Calculated properties

| compound | space group | method | result |
|---|---|---|---|
| Pb5TeO8 | P21/c | HSE06 | theoretical band gap 3.18 eV |
| Pd7Fe2 | Fmmm | r²SCAN | log moment slope with log volume 0.06; hydrostatic bulk modulus 179 GPa |
| CuTiHf4 | P4/mmm | r²SCAN | magnetic moment 0.00 μB/atom |
| Zn2Au6Pd | C2/m | r²SCAN | mean Bader basin volume (Pd) 15.7 Å³; mean Bader basin volume (Au) 18.3 Å³; mean Bader basin volume (Zn) 11.3 Å³ |
| Ni2CuSrF8 | Cmmm | r2SCAN+U | electron effective mass 30.00 m_e |
| Zn2Pd | Cmm2 | r²SCAN | mean Bader basin volume (Pd) 17.3 Å³; mean Bader basin volume (Zn) 12.3 Å³ |
| Rh3LaB2 | P6/mmm | r²SCAN | interband ε2 (3 eV) 15; interband ε2 (5 eV) 9.0 |
| HfScN2 | P63/mmc | r²SCAN | absorption of a small sphere in water (400 to 700 nm) 26 μm²/μm³; absorption of a small sphere in water (700 to 1350 nm) 12 μm²/μm³ |
| Ni3MgLa2As4 | P-4m2 | r²SCAN | shear modulus 48.6 GPa; Young's modulus 126 GPa; Poisson ratio 0.29; density 7.11 g/cm³; hydrostatic bulk modulus 101 GPa; universal anisotropy index 0.17 |
| Zr4CoNiBi2 | Pm | r²SCAN | nearest neighbours (Zr–Co) 2.57 Å; nearest neighbours (Zr–Ni) 2.65 Å; nearest neighbours (Ni–Bi) 2.71 Å; nearest neighbours (Co–Bi) 2.75 Å |
| ZnNbHf | Amm2 | r²SCAN | interband ε2 (0.5 eV) 83; interband ε2 (0.75 eV) 59; interband ε2 (1 eV) 44; interband ε2 (1.25 eV) 33; interband ε2 (1.5 eV) 26; interband ε2 (2 eV) 21 |
| CaNiRuP2 | I-4m2 | r²SCAN | states at the Fermi level 0.32 per eV per atom |
| WInO4 | P21/c | r2SCAN+U shifted to the HSE06 gap | refractive index at 589 nm (at 10° from c) 2.11; refractive index at 589 nm (along b) 2.18; refractive index at 589 nm (nearly perpendicular to the bc plane) 2.61 |
| IrKCsF6 | P312 | r²SCAN | quadrupole coupling size (K) 3.59 MHz; highest NQR line (K) 1.79 MHz; field gradient Vzz (F) 16.6 ×10²¹ V/m²; field gradient's asymmetry (F) 0.23 |
| CrInS2 | Cm | r²SCAN | mean Bader basin volume (In) 29.1 Å³; mean Bader basin volume (Cr) 9.6 Å³; mean Bader basin volume (S) 24.0 Å³ |
| Zn4Au3PtLa2 | P-4m2 | r²SCAN | volume 20.4 Å³/atom |
| Mg2Ni3Ir | R-3m | r²SCAN | states at the Fermi level per eV per atom of its element (Ni 3d) 0.95; states at the Fermi level per eV per atom of its element (Ir 5d) 0.94 |
| W2GaCuO8 | C2/c | r2SCAN shifted to the HSE06 gap | refractive index at 589 nm (along b) 3.17; refractive index at 589 nm (nearly perpendicular to the bc plane) 3.25; refractive index at 589 nm (at 5° from c) 3.53 |
| AlCrIr2 | I4/mmm | r²SCAN | quadrupole coupling size (Al) 0.504 MHz; highest NQR line (Al) 0.145 MHz |
| Ga4Co2Mn | P4/mmm | r²SCAN | shear modulus 66.7 GPa; Young's modulus 166 GPa; Poisson ratio 0.25; density 7.85 g/cm³; hydrostatic bulk modulus 110 GPa; universal anisotropy index 1.3 |
| monoclinic WCaSr2O6 | - | r²SCAN | hole mass (at 2° from a) 8.7 m_e; hole mass (along b) 12 m_e; hole mass (at 2° from the normal to the ab plane) 17 m_e |
| CoTi3Sn2P6O24 | P1 | r2SCAN+U | bulk modulus 51 GPa |
| Ca3Al3SbSi2O14 | P321 | r2SCAN+SOC | valence spin splitting 11 meV; conduction spin splitting 0.00 meV |
| Pd8MgLa3 | R3m | r²SCAN | permittivity at 633 nm (ε1) -2.1; permittivity at 633 nm (ε2) 17 |
| TiAg3RbSe4 | P-43m | r2SCAN+rVV10 | energy above hull 56 meV/atom; cohesive energy 3.63 eV/atom; density 4.85 g/cm³ |
| C14H8N2O4 | Pc | HSE06 | theoretical least direct gap 3.75 eV; theoretical band gap with spin-orbit coupling 3.75 eV |
| SnRu3Hf2 | P4/mmm | r²SCAN | field gradient Vzz (Hf) 5.49 ×10²¹ V/m²; field gradient's asymmetry (Hf) 0.00; quadrupole coupling size (Hf) 448 MHz; highest NQR line (Hf) 95.9 MHz; field gradient Vzz (Sn) -8.38 ×10²¹ V/m²; field gradient's asymmetry (Sn) 0.00 |
| C30H22Co2N4O10 | P-1 | HSE06 | theoretical least direct gap 3.47 eV |
| Zn5IrTi6 | Cmmm | r²SCAN | mean Bader basin volume (Ti) 11.2 Å³; mean Bader basin volume (Ir) 25.5 Å³; mean Bader basin volume (Zn) 17.7 Å³ |
| AlZnCuNb | Pmmm | r²SCAN | permittivity at 633 nm (ε1) 6.7; permittivity at 633 nm (ε2) 12 |
| ordered Rb3.5Na0.5ZnO3 | P-1 | r²SCAN | electrons per atom (filled shells, Rb 4p) 6.0; band centre from the valence band top (filled shells, Rb 4p) -10.77 eV; electrons per atom (filled shells, Zn 3d) 9.9; band centre from the valence band top (filled shells, Zn 3d) -5.08 eV; electrons per atom (filled shells, O 2p) 5.4; band centre from the valence band top (filled shells, O 2p) -1.03 eV |
| SnGaRbTe3 | Cmcm | r2SCAN+rVV10 | field gradient Vzz (Rb) 0.39 ×10²¹ V/m²; field gradient's asymmetry (Rb) 0.95; quadrupole coupling size (Rb) 1.26 MHz; highest NQR line (Rb) 0.721 MHz; field gradient Vzz (Ga) -5.28 ×10²¹ V/m²; field gradient's asymmetry (Ga) 0.43 |